Simulation summary

| crystal | symmetry | theory | DOS near E_F (about ±0.4 eV) [states/eV per atom] |
|---|---|---|---|
| ZnCdSnO3 | P-3m1, No. 164 | PBEsol+SOC | 0.127 |